Simulation summary

At the r²SCAN level, an O atom (bonded to 2 Ga and 1 Zn; 3.20 Å from the defect) at an O vacancy (charge +2; the missing O was bonded to 1 Ga and 3 Zn; nearest metals Ga at 2.1 Å, Zn at 2.2 Å, Zn at 2.3 Å, Zn at 2.4 Å and Zn at 3.7 Å) in a-Ga-Zn-O (cation ratio Ga:Zn = 1:1) (remark: such values missed their lab check; a learned potential made the glass) shows a nuclear quadrupole coupling constant C_Q of ¹⁷O of 6.36 MHz and an asymmetry parameter η of the electric field gradient tensor of 0.04.

According to r2SCAN ΔSCF on r2SCAN+rVV10 geometries, an S atom (bonded to C, and to Hf of the surface) of intact adsorbed COS on hydroxylated monoclinic HfO2 (-111) facet with 2.3 terminal OH and 2.3 μ-OH groups per nm² (areal coverage of 0.76 per square nanometer) (remark: not checked against measurements; at best metastable, as a reacted form is lower) has a ΔBE(S 2p3/2) vs. S bonded to C in COS(g) of -3.47 eV, a S 2p3/2 BE shift, initial-state part (reference: S bonded to C in gas-phase COS) of -1.31 eV and a final-state effect on the S 2p3/2 core-electron binding energy shift from S bonded to C in gaseous COS of -2.16 eV.

At the PBEsol ΔSCF on r2SCAN+rVV10 geometries level, a C atom (in a molecule with no bond to the surface; bonded to 3 H and C; one of 4 alike) of intact adsorbed Hf(NEtMe)4 on surface-hydroxylated (0001) α-Al2O3 (areal density of bridging OH = 15.3 nm⁻²) (areal coverage of 0.73 per square nanometer) (remark: not checked against measurements) shows a C 1s photoelectron peak shift on the binding-energy scale, taking C bonded to 3 H and one C in vapor-phase TEMAH as zero of -0.40 eV.

At the r2SCAN on HSE06 geometries level, a zinc substitutional on aluminum (Zn_Al) in AlN (aluminum nitride) (charge 0, spin 1/2, about C3v symmetry, nucleus: Zn with 4 N at 1.97 to 2.23 Å, part of the defect, 2.23 Å from the atom with the most spin) (remark: the isotropic part lacks core polarization) shows an isotropic part of the zinc-67 hyperfine coupling of -40.8 MHz and an axial hyperfine parameter b(⁶⁷Zn) (where A∥ = a + 2b) of 9.04 MHz.

According to binary-encounter-Bethe (BEB) theory on G0W0 levels//ωB97X-D3(BJ), gaseous Al2Cl6 (name: aluminium trichloride dimer) (remark: not checked against measurements) has a Maxwellian electron-impact ionization rate coefficient at Te = 2 eV of 3e-16 m³/s, a Maxwellian electron-impact ionization rate coefficient at Te = 3 eV of 3.4e-15 m³/s, a Maxwellian electron-impact ionization rate coefficient at Te = 5 eV of 2.8e-14 m³/s and a Maxwellian electron-impact ionization rate coefficient at Te = 10 eV of 1.6e-13 m³/s.

At the HSE06 on r2SCAN geometries level, an O atom (bonded to 2 In and 2 Ga; 3.44 Å from the defect) at interstitial H (charge -1; as a hydroxyl; nearest metals Ga at 2.6 Å, In at 2.7 Å, In at 2.7 Å, In at 2.8 Å and Ga at 3.0 Å) in a-In-Ga-O (cation ratio In:Ga = 2:1) (remark: such values missed their lab check; a learned potential made the glass; it may ionize in a larger cell; metals trap two of the electrons, and in HSE06 such forms are almost never as stable as charge +1) shows a nuclear quadrupole coupling constant C_Q of ¹⁷O of 2.03 MHz.

At the r2SCAN on HSE06 geometries level, the chlorine-tantalum pair (Cl_O–Ta_Zr) in monoclinic zirconium dioxide (charge -1, spin 1/2, on the O site with 3 Zr at a mean 2.09 Å, about C1 symmetry, nucleus: Cl with 1 Ta at 2.39 Å, 2 Zr at 2.45 to 2.60 Å and 3 O at 2.62 to 2.73 Å, part of the defect, 2.39 Å from the atom with the most spin) (remark: this charge is never the stable one) shows a spin-up minus spin-down electron count in the atom's Voronoi cell of 0.028 electrons.

At the LAK on r2SCAN geometries level, a Ga atom (bonded to 5 O; 3.42 Å from the defect) at interstitial H (charge -1; as a hydroxyl; nearest metals Ga at 2.4 Å, Ga at 2.4 Å, Ga at 2.9 Å, Ga at 3.3 Å and Ga at 3.4 Å) in amorphous Ga2O3 (remark: such values missed their lab check; a learned potential made the glass; metals trap two of the electrons; includes a lasting rearrangement of the glass; the sign means little, as η is near 1) shows a nuclear quadrupole coupling constant C_Q of ⁷¹Ga of 17.6 MHz.

According to harmonic transition-state theory on optB88-vdW//rev-vdW-DF2, the reaction CH3OH* → CH3O* + H* on Ru(10-15) precovered with 8.9 CO per nm² (1.35 nm² cell) (remark: the same calculation in rev-vdW-DF2 missed its lab check on clean surfaces' barriers; the layer rearranges into a higher form than its reference, and a lower one may exist; the search may have missed a lower arrangement of the layer; any barrier to entering the layer is left out) has a common logarithm of the reaction probability per surface collision from the gas phase at 300 °C, layer blocking not included of -0.4.

At the r²SCAN level, a magnesium substitutional on scandium (Mg_Sc) in cubic scandia in #206 (6-fold O-coordinated Sc site, mean distance 2.12 Å, total magnetic moment 2 μB for q = +1 and 1 μB for q = 0) (remark: the same atoms are lower as another defect; one charge would lose its carrier to a band; the host itself traps this carrier about as well; this method missed its lab check) shows a (1+/0) thermodynamic transition level above the valence band edge of -0.03 eV and a (1+/0) thermodynamic transition level below the conduction band edge of 4.46 eV.

At the RPBE//rev-vdW-DF2 level, the reaction Al(CH3CH(CH2)CH3)2(hfac)* → Al(CH3CH(CH2)CH3)2* + hfac* on Al/Cu-terminated θ-CuAl2(101) (hfac: hexafluoroacetylacetonate) (remark: the surface itself rearranges; DFT didn't follow the whole path; the reactant is unbound in this method, so this means little) shows an ETS − EIS, with the adsorbed reactant as initial state of 0.64 eV.

According to RPBE on r2SCAN+rVV10 geometries, one Pt adatom on free-standing monolayer 1H-MoS2 with a 21.8° pentagon/heptagon tilt grain boundary (S-S bonded) (remark: not checked against measurements; a trap on the path costs more to leave; leaving the opening costs more) has a through-plane migration barrier across the sheet from the landing site of 1.06 eV.